| compound | space group | functional | calculated minimum direct band gap [eV] |
|---|---|---|---|
| Be4SeO7 | F-43m | B1WC | 1.704 |